Mg on Ga's site with added H near the interface of pseudomorphic Al0.25Ga0.75N on GaN(0001), 3.7 Å from the Al0.25Ga0.75N/Ga-face GaN(0001) interface (interface 1), on the GaN side by r2SCAN (remark: one site in one model; not checked against measurements) => binding energy of H relative to an interstitial H 5.3 Å into the GaN, E_F at the VBM of GaN (positive = bound) 0.95 eV, hydrogen binding energy (> 0 if bound) relative to the interstitial 5.3 Å within GaN, E_F at mid-gap of GaN 0.95 eV, energy to release H into an interstitial site 5.3 Å into GaN, Fermi level at the GaN conduction-band minimum 0.74 eV